- AlNi₄La (space group P6̄m2): r²SCAN absorption of a small sphere in water (400 to 700 nm) 18 μm²/μm³, absorption of a small sphere in water (700 to 1350 nm) 4.2 μm²/μm³